thermal ALD of Ni2Si on Ni-terminated δ-Ni2Si(100) (axes b < a < c) from Ni(EtCp)2, then SiH3Cl, doses: 10 Pa for 2 s then 100 Pa for 10 s, with 5 s purges by a mean-field microkinetic model on optB88-vdW//rev-vdW-DF2 (worse than guessing on published processes) (remark: this model missed its lab check; growth from the precursor alone may be false; the model has no sink for the precursor's carbon, so any that stays limits growth; some by-products' volatility is assumed; saturation is unsure, as dense layers rebuild the surface; unlimited, CVD-like growth from an endless supply of gas, off the film's composition, with solid C favoured; the amount may depend on the film's assumed reach; not yet steady) => net Ni gain per ALD cycle at a substrate temperature of 400 °C 40 atoms/nm², net Si gain per ALD cycle at a substrate temperature of 400 °C 79 atoms/nm²